Simulation summary

the surface reaction MoO2Cl2_ads → MoOCl2_ads + O_ads on Mo(110) with 7.1 × 10¹⁴ cm⁻² of preadsorbed NH (1.12 nm² cell) was studied in rev-vdW-DF2 (remark: this method missed its lab check on clean surfaces' barriers; the layer rearranges into a higher form than its reference, and a lower one may exist; an adsorbed state may be short-lived; it may split as it lands; the layer has a lower arrangement that the search missed; the search may have missed a lower arrangement of the layer), where its activation barrier from the adsorbed reactant equals 0.48 eV.
the surface reaction cyclo[C(CH2CH3)(O)CCHCHCH](ads) → cyclo[C(CH2CH3)(O)CCCHCH](ads) + H(ads) on Ru(10-15) was studied in RPBE//rev-vdW-DF2, where its activation barrier from the adsorbed reactant equals 0.45 eV.